DFT results

| formula | space group | method | shear modulus [GPa] | tensile modulus [GPa] |
|---|---|---|---|---|
| EuIr₂Si₂ | No. 139 | r²SCAN | 105.8 | 255 |